Calculations on trigonal Be2(NH3)B2N2F4 in P3 (carriers: holes) with HSE06 with spin-orbit coupling where it matters, averaged at 300 K, over all directions yield a mean hole mass in HSE06 of 0.95 mₑ.
With HSE06 with spin-orbit coupling where it matters, averaged at 300 K, we obtain for orthorhombic ZrTeSe2 in Pmn21 (carriers: both) a mean hole mass in HSE06 of 0.54 mₑ.
With HSE06 with spin-orbit coupling where it matters, averaged at 300 K, we obtain for tetragonal ordered Cd0.5Zn0.5Se in I-42d (carriers: both) a mean hole mass in HSE06 of 0.67 mₑ.
With HSE06 with spin-orbit coupling where it matters, averaged at 300 K, over all directions, we obtain for hexagonal germanium monoselenide (carriers: holes) a mean hole mass in HSE06 of 0.49 mₑ.
Calculations on cubic GaCl (gallium monochloride) in Fm-3m with HSE06 with spin-orbit coupling where it matters, averaged at 300 K yield a mean hole mass in HSE06 of 0.37 mₑ.
Calculations on monoclinic NaSbO2 (sodium antimonite) in C2/c with HSE06 with spin-orbit coupling where it matters, averaged at 300 K, over all directions yield a mean hole mass in HSE06 of 1.19 mₑ.
With HSE06 with spin-orbit coupling where it matters, averaged at 300 K, over all directions, we obtain for hexagonal ordered W0.75Mo0.25Se2 in P-6m2 a mean hole mass in HSE06 of 0.70 mₑ.
With HSE06 with spin-orbit coupling where it matters, averaged at 300 K, over all directions, we obtain for Cd2TeS in R3m (carriers: both) a mean hole mass in HSE06 of 0.31 mₑ.
With HSE06 with spin-orbit coupling where it matters, averaged at 300 K, over all directions, we obtain for tetragonal zirconium oxysulfide a mean hole mass in HSE06 of 0.60 mₑ.
With HSE06 with spin-orbit coupling where it matters, averaged at 300 K, over all directions, we obtain for monoclinic In2Se3 (diindium triselenide) in Cm (carriers: both) a mean hole mass in HSE06 of 0.81 mₑ.
Calculations on tetragonal ordered Ge0.75Si0.25S2 in P-4 with HSE06 with spin-orbit coupling where it matters, averaged at 300 K, over all directions yield a mean hole mass in HSE06 of 1.32 mₑ.
With HSE06 with spin-orbit coupling where it matters, averaged at 300 K, over all directions, we obtain for tetragonal LiSH (lithium hydrogen sulfide) in P4/nmm a mean hole mass in HSE06 of 1.73 mₑ.